Computed values

| Crystal | Space group | Case | lab value | Functional | Remark | Result |
|---|---|---|---|---|---|---|
| Si3CGe2 (11-20) surface | P3m1 | 3.6 Å thick layer | - | LDA | doubtful: it includes the strain energy of another functional's geometry | γ_surf 0.7 J/m² |
| Fe3PbGe2 | P6/mmm | - | - | PBEsol | - | total magnetic moment per atom 0.6 Bohr magnetons per atom |
| NbWMo (110) surface | C2/m | 7.8 Å thick layer | - | HSE06 | - | E_vac − EF 4.0 eV |
| FeBi2SnO6 (010) surface | P2_1/c | 6.0 Å thick layer | - | PBEsol+DMFT | - | calculated E_gap 2.0 eV |
| yttrium hexaboride | Pm-3m | - | - | HSE06 | - | N(E) within ~0.4 eV of EF 0.108 states/eV per atom |
| AuCu4 (010) surface | Immm | 5.3 Å thick layer | Cu0.8Au0.2 (alloy): mean surface energy 1.16 J/m² (1123 K) | BEEF-vdW | doubtful: it includes the strain energy of another functional's geometry | γ_surf 1.3 J/m² |
| Cd2ZnSeTe2 (010) surface | Cmc2_1 | 11.4 Å thick layer | - | PET-MAD-S 1.6+D3(BJ) (machine-learned potential) | - | γ_surf 0.4 J/m² |
| Mg2HfFeRh4 | P4/mmm | - | - | PBEsol | - | total magnetic moment per atom 0.5 Bohr magnetons per atom |
| IrRh3Cu3 (0001) surface | P6_3/m | 4.3 Å thick layer | - | vdW-DF3-opt2 | - | N(E) within ~0.2 eV of EF 1.387 states/eV per atom |
| NbIr | P4/mmm | Ca substituting for Ir, 1 in 16 | - | r²SCAN+rVV10+SOC | - | substitution energy E_sub 3.3 eV |
| ZrAuGe2 | P4/nmm | - | - | PBEsol | - | heat of formation -0.5 eV/atom |
| NiCu4Al2 (11-20) surface | R3m | 5.3 Å thick layer | - | EV93 | - | E_vac − EF 3.7 eV |
| VPt4 (110) surface | I4/m | 13.0 Å thick layer | - | AM05 | doubtful: it includes the strain energy of another functional's geometry | γ_surf 2.7 J/m² |
| RbVOI4 | C2/m | - | - | r²SCAN+D3(BJ) | - | total magnetic moment per atom 0.2 Bohr magnetons per atom |
| YPS | P4/nmm | - | - | HSE06 | - | calculated E_gap 0.0 eV |
| IrRh6Zn | P4/mmm | - | - | BEEF-vdW | - | N(E) within ~0.4 eV of EF 1.097 states/eV per atom |
| Ta3VMn4Co8 | Pm-3m | - | - | PBEsol | - | cell volume per atom 12 Å^3/atom |
| Sc2Mn2CSi2 | I4/mmm | neutral antisite C on the Si sublattice, relative to the pure elements, supercell of 35 atoms | - | SevenNet-l3i5 (machine-learned potential) | - | energy of formation 1.9 eV |
| ZnInGeAs3 | Cm | - | - | MACE-MPA-0 (machine-learned potential) | - | VRH shear modulus G 22.31 GPa; aggregate Young's modulus Y (VRH) 59.07 GPa; polycrystalline Poisson's ratio ν (Hill average) 0.324; polycrystalline longitudinal elastic wave velocity vl 4.074 km s⁻¹; S-wave velocity of the polycrystalline material 2.079 km s⁻¹; elastic-constant Debye temperature TD 235.3 K |
| PoSe3 (001) surface | Im-3m | 14.7 Å thick layer | - | HSE12s | - | E_vac − EF 5.3 eV |
| In6PAs5 | R3 | Sn-on-As substitution (site 2 of 3), site fraction 1/20 | - | LDA | doubtful: it includes the strain energy of another functional's geometry | substitution energy E_sub 1.3 eV |
| Hf2VZn (110) surface | P4/mmm | 16.2 Å thick layer | - | HSE06 | - | total magnetic moment per atom 0.6 Bohr magnetons per atom |
| BaCaMgTe3 | Cmcm | neutral Te vacancy (6-fold site), 36-atom cell, from the pure elements | - | HSE06 | - | energy of formation 3.7 eV |
| Si3Ge2Sn (010) surface | Cm | 6.0 Å film with H-terminated surfaces | - | HSE06 | - | IP 5.0 eV |
| Ga2AsSb | P2_1 | - | - | SOGGA | - | N(E) within ~0.4 eV of EF 0.391 states/eV per atom |
| LaYbSe2S | Cmc2_1 | - | - | r2SCAN | - | cell volume per atom 26 Å^3/atom |
| Ga2O3 | Pbcn | (010) surface, 10.0 Å film | - | r2SCAN | - | IP 6.9 eV |
| CrIr3 | Pm-3m | Ni-on-Ir substitution, 16.7% Ni-doped | - | PBEsol+DMFT | - | maximum dynamically screened moment of a d shell in the paramagnetic state 1.243 Bohr magnetons; largest instantaneous d-shell magnetic moment 2.347 Bohr magnetons |
| Hf3Rh2NiInAl2 | Cm | neutral antisite Hf on the Al sublattice, 27-site supercell | - | r2SCAN | doubtful: the result may have an error that comes from the set-up or the analysis | avg. 1NN radial relaxation around the defect (+ outward, − inward) 0.155 Å |
| Pt3PdNi4 | P4mm | - | - | EAM (force field) | - | bulk modulus B0 201 GPa |
| BaFeCuGa5 | C2/m | - | - | PBEsol | - | heat of formation -0.3 eV/atom |
| Fe5Pt5Pd2 | - | thin (100)-oriented layer, about 12 Å thick, orientation given in the ordered crystal's axes, with cobalt in place of the outermost iron | - | r2SCAN | - | E_vac − EF 5.0 eV |